DFT results

non-crystalline Ga-Zn oxide of metal composition Ga:Zn = 1:1, Ga atom (bonded to 4 O; 3.99 Å from the defect) at interstitial H (charge +1; as a hydroxyl; nearest metals Ga at 2.4 Å, Zn at 2.6 Å, Zn at 2.6 Å, Ga at 2.6 Å and Zn at 2.7 Å) by HSE06 on r²SCAN geometries (remark: such values missed their lab check; a learned potential made the glass) → quadrupole coupling C_Q of ⁷¹Ga 23.4 MHz
amorphous mixed oxide of indium, gallium and zinc in the atomic proportions 1:1:2, Ga atom (bonded to 4 O at 1.82 to 1.85 Å), defect-free, quenched sample 8 by HSE06 on r²SCAN geometries (remark: such values missed their lab check; a learned potential made the glass) → quadrupole coupling C_Q of ⁷¹Ga -9.2 MHz
non-crystalline Ga-Zn oxide of metal composition Ga:Zn = 5:1, Ga atom (bonded to 4 O; 3.41 Å from the defect) at an O vacancy holding one H (charge -1; as H on metal; the missing O was bonded to 3 Ga; nearest metals Ga at 1.6 Å, Ga at 2.1 Å, Ga at 2.2 Å, Zn at 3.2 Å and Ga at 3.6 Å) by HSE06 on r²SCAN geometries (remark: such values missed their lab check; a learned potential made the glass; metals trap two of the electrons) → quadrupole coupling C_Q of ⁷¹Ga -22.7 MHz
non-crystalline In-Ga oxide of metal composition In:Ga = 2:1, Ga atom (neighbours O at 1.84, 1.86, 1.96 and 2.03 Å; H at 1.75 Å; nearest metal In at 2.97 Å; 1.75 Å from the defect) at an O vacancy holding one H (charge +1; as H on metal; the missing O was bonded to 2 In and 2 Ga; nearest metals Ga at 2.0 Å, In at 2.0 Å, In at 2.2 Å, Ga at 2.5 Å and Ga at 3.7 Å) by HSE06 on r²SCAN geometries (remark: such values missed their lab check; a learned potential made the glass) → quadrupole coupling C_Q of ⁷¹Ga -10.4 MHz, field-gradient asymmetry η 0.35
amorphous Ga-Zn oxide (Ga:Zn = 2:1), Ga atom (bonded to 4 O; 3.67 Å from the defect) at an O vacancy (charge +2; the missing O was bonded to 2 Ga and 1 Zn; nearest metals Zn at 2.2 Å, Ga at 2.9 Å, Ga at 3.4 Å, Ga at 3.4 Å and Zn at 3.4 Å) by HSE06 on r²SCAN geometries (remark: such values missed their lab check; a learned potential made the glass; includes a lasting rearrangement of the glass; the sign means little, as η is near 1) → quadrupole coupling C_Q of ⁷¹Ga 16.8 MHz
amorphous mixed oxide of indium, gallium and zinc in the atomic proportions 4:2:3, Ga atom (bonded to 4 O; to 5 O without the defect; 3.14 Å from the defect) at interstitial H (charge -1; as H on metal; nearest metals Zn at 1.6 Å, In at 2.0 Å, Zn at 2.7 Å, Zn at 2.8 Å and Zn at 3.1 Å) by LAK on r²SCAN geometries (remark: such values missed their lab check; a learned potential made the glass; usually not the lowest form at this charge; includes a lasting rearrangement of the glass) → quadrupole coupling C_Q of ⁷¹Ga 20.8 MHz
non-crystalline Ga2O3, Ga atom (bonded to 5 O; 3.91 Å from the defect) (the lower in coupling of 2 such) at an O vacancy holding one H (charge +1; as H on metal; the missing O was bonded to 3 Ga; nearest metals Ga at 1.7 Å, Ga at 1.9 Å, Ga at 2.8 Å, Ga at 2.9 Å and Ga at 3.2 Å) by LAK on r²SCAN geometries (remark: such values missed their lab check; a learned potential made the glass) → quadrupole coupling C_Q of ⁷¹Ga -21.2 MHz
amorphous In-Ga-Zn oxide (In:Ga:Zn = 1:2:1), Ga atom (bonded to 4 O; 3.72 Å from the defect) at an O vacancy holding two H (charge +2; as one H on metal and a hydroxyl; the missing O was bonded to 1 In, 1 Ga and 1 Zn; nearest metals Zn at 1.9 Å, Ga at 2.1 Å, In at 2.9 Å, Ga at 3.3 Å and Ga at 3.3 Å) by r2SCAN meta-GGA (remark: such values missed their lab check; a learned potential made the glass) → quadrupole coupling C_Q of ⁷¹Ga -12.7 MHz, field-gradient asymmetry η 0.64
amorphous In-Ga-Zn oxide (In:Ga:Zn = 2:1:1), Ga atom (bonded to 4 O; 3.04 Å from the defect) at an O vacancy (charge +2; the missing O was bonded to 1 In, 2 Ga and 1 Zn; nearest metals Ga at 2.1 Å, Ga at 2.3 Å, In at 2.7 Å, Ga at 3.0 Å and Zn at 3.0 Å) by LAK on r²SCAN geometries (remark: such values missed their lab check; a learned potential made the glass; includes a lasting rearrangement of the glass) → quadrupole coupling C_Q of ⁷¹Ga 20.8 MHz
non-crystalline In-Ga oxide of metal composition In:Ga = 1:2, Ga atom (neighbours O at 1.79, 1.86, 1.87 and 1.91 Å; nearest metal Ga at 3.20 Å; 2.1 Å from the defect) at an O vacancy (charge +2; the missing O was bonded to 3 Ga; nearest metals Ga at 1.9 Å, Ga at 2.1 Å, Ga at 2.4 Å, Ga at 3.1 Å and In at 3.3 Å) by HSE06 on r²SCAN geometries (remark: such values missed their lab check; a learned potential made the glass) → quadrupole coupling C_Q of ⁷¹Ga -16.0 MHz, field-gradient asymmetry η 0.32
amorphous mixed oxide of indium, gallium and zinc in the atomic proportions 2:3:1, Ga atom (with a share of the trapped electrons; neighbours O at 1.85, 1.94 and 2.00 Å; nearest metal Ga at 2.47 Å; 0.93 Å from the defect) at an O vacancy (charge 0; the missing O was bonded to 2 Ga and 1 Zn; nearest metals Ga at 0.9 Å, Ga at 2.0 Å, Zn at 2.2 Å, Zn at 2.9 Å and Ga at 3.2 Å) by r2SCAN meta-GGA (remark: such values missed their lab check; a learned potential made the glass; includes a lasting rearrangement of the glass) → quadrupole coupling C_Q of ⁷¹Ga -22.7 MHz, field-gradient asymmetry η 0.69
amorphous InGaZnO4, Ga atom (bonded to 5 O; 3.59 Å from the defect) at an O vacancy holding one H (charge -1; as H on metal; the missing O was bonded to 2 In and 1 Zn; nearest metals In at 1.8 Å, In at 1.9 Å, Zn at 2.2 Å, Ga at 2.8 Å and Ga at 3.0 Å) by r2SCAN meta-GGA (remark: such values missed their lab check; a learned potential made the glass; the structure isn't a minimum in HSE06; it may ionize in a larger cell; metals trap two of the electrons, and in HSE06 such forms are almost never as stable as charge +1; the sign means little, as η is near 1) → quadrupole coupling C_Q of ⁷¹Ga 17.2 MHz, field-gradient asymmetry η 0.98
non-crystalline Ga-Zn oxide of metal composition Ga:Zn = 1:2, Ga atom (bonded to 4 O; 3.16 Å from the defect) at an O vacancy (charge +2; the missing O was bonded to 1 Ga and 3 Zn; nearest metals Zn at 2.5 Å, Zn at 2.7 Å, Zn at 2.8 Å, Zn at 2.9 Å and Ga at 3.0 Å) by HSE06 on r²SCAN geometries (remark: such values missed their lab check; a learned potential made the glass; includes a lasting rearrangement of the glass) → quadrupole coupling C_Q of ⁷¹Ga -9.0 MHz
amorphous mixed oxide of indium, gallium and zinc in the atomic proportions 1:4:1, Ga atom (bonded to 5 O; to 4 O without the defect; 2.50 Å from the defect) at an O vacancy (charge +2; the missing O was bonded to 3 In and 1 Ga; nearest metals In at 2.4 Å, In at 2.5 Å, In at 2.5 Å, Ga at 2.5 Å and Ga at 3.2 Å) by LAK on r²SCAN geometries (remark: such values missed their lab check; a learned potential made the glass; includes a lasting rearrangement of the glass) → quadrupole coupling C_Q of ⁷¹Ga 25.5 MHz
non-crystalline In-Ga oxide of metal composition In:Ga = 1:5, Ga atom (bonded to 4 O at 1.83 to 1.86 Å) (the 2nd highest in coupling of 3 such), defect-free, quenched sample 3 by r2SCAN meta-GGA (remark: such values missed their lab check; a learned potential made the glass) → quadrupole coupling C_Q of ⁷¹Ga 13.2 MHz, field-gradient asymmetry η 0.81
amorphous In-Ga-Zn oxide (In:Ga:Zn = 3:1:1), Ga atom (bonded to 4 O; 3.91 Å from the defect) at interstitial H (charge -1; as H on metal; nearest metals In at 1.7 Å, Ga at 2.4 Å, Ga at 2.9 Å, In at 2.9 Å and In at 3.2 Å) by r2SCAN meta-GGA (remark: such values missed their lab check; a learned potential made the glass; usually not the lowest form at this charge) → quadrupole coupling C_Q of ⁷¹Ga 20.0 MHz, field-gradient asymmetry η 0.73